{"formula": "Ga3PAsSb", "sg": "No. 156", "case": "Cd replacing Ga (CdGa) (next to 1 As and 3 P), substituted fraction x = 1/12", "xc": "PET-OMat-S (machine-learned potential)", "substitution energy [eV]": 0.4}
{"formula": "(001)-oriented KSbS2 surface", "sg": "No. 15", "case": "slab thickness = 14.6 Å", "xc": "PET-OMAD-S (machine-learned potential)", "surface energy [J/m²]": 0.2}
{"formula": "WMoPb2O8", "sg": "No. 82", "xc": "PBEsol", "mean electron mass [electron masses]": 1.09}
{"formula": "Sn2Pb3S5", "sg": "No. 12", "case": "neutral S interstitial (S_i), 30-atom supercell, referenced to the pure elements", "xc": "LDA", "remark": "doubtful: it includes the strain energy of another functional's geometry", "defect formation energy [eV]": 0.5}
{"formula": "PdPtSi2", "sg": "No. 31", "xc": "PBE", "density of states within about 0.2 eV of the Fermi level [states/eV per atom]": 0.254}
{"formula": "SnCN2H5I2Br", "sg": "No. 6", "xc": "GLLB-SC", "hole mass (harmonic mean over directions) [m_e]": 0.092}
{"formula": "(11-20)-oriented ZnMgO2 surface", "sg": "No. 156", "case": "slab thickness = 9.9 Å", "xc": "HSE06@PBE", "electron affinity [eV]": 3.5}
{"formula": "TiMoSe2Te2", "sg": "No. 156", "case": "neutral Te-on-Ti antisite (TeTi), 24-atom simulation cell", "xc": "rev-vdW-DF2", "density of states within about 0.4 eV of the Fermi level [states/eV per atom]": 0.373}
{"formula": "VPBr", "sg": "No. 156", "case": "nanosheet, number of layers: 1", "xc": "PBE+D3(BJ)", "mean distance to the nearest neighbour [Å]": 2.433, "height between the outermost atoms [Å]": 2.978, "lattice constant a [Å]": 3.438}
{"formula": "tungstenite (WS2)", "sg": "No. 194", "xc": "LDA", "computed smallest direct gap [eV]": 1.776, "experiment": "smallest direct gap = 1.98 eV (300 K, A exciton transition energy, exciton binding not added)"}
{"formula": "(100)-oriented BiInCuZr surface", "sg": "No. 129", "case": "slab thickness = 4.2 Å", "xc": "PW91", "work function [eV]": 4.4}
{"formula": "(11-20)-oriented GaInPAs surface", "sg": "No. 160", "case": "slab thickness = 4.0 Å", "xc": "HSE06", "computed smallest direct gap [eV]": 2.643}